Calculated properties

| Compound | Space group | Case | expt. | Functional | Formation energy per atom [eV atom⁻¹] |
|---|---|---|---|---|---|
| MoNi₂S₅ | Pmn2₁ | - | - | r2SCAN+rVV10 | -0.60 |
| CuCoIn2Se5 | P-1 | - | - | r2SCAN+rVV10 | -0.48 |
| BiO₄Ru | C2/c | - | - | HSEsol | -1.08 |
| Y2Si5 | P-1 | - | - | r2SCAN meta-GGA | -0.50 |
| Ca₂CoCuN₂ | Pmmm | - | - | r2SCAN meta-GGA | -0.68 |
| Fe₃Sn₄V₃ | C2/m | - | - | r2SCAN meta-GGA | 0.00 |
| BaN₂Ni₂ | I4/mcm | - | - | r2SCAN meta-GGA | -0.32 |
| Co₃MnSe₄ | P3̄m1 | - | - | r2SCAN+rVV10 | -0.38 |
| AuMnPTi | Pm | - | - | r2SCAN+rVV10 | -0.79 |
| Al₃Ge₃Ni | P3̄m1 | - | - | r2SCAN meta-GGA | -0.20 |
| CrNbP₃ | P2₁/m | - | - | r2SCAN+rVV10 | -0.69 |
| alpha-zinc silicate | - | - | formation enthalpy -2.4233 eV/atom (298 K) | HSE06 hybrid DFT | -2.18 |
| CuSiZr₂ | Pnma | spin-paired calculation | - | r2SCAN meta-GGA | -0.61 |
| AlAu₆P₃ | P3̄m1 | - | - | r2SCAN+rVV10 | 0.04 |
| Ga₂NTi₂ | C2/m | - | - | r2SCAN meta-GGA | -1.03 |
| F₂SSn | P1 | - | - | r2SCAN+rVV10 | -1.83 |